[SevenNet-l3i5 (machine-learned potential)] L11 PdAg (space group R-3m), neutral Ag vacancy, 32-atom cell, Pd-rich: E_f = 0.9 eV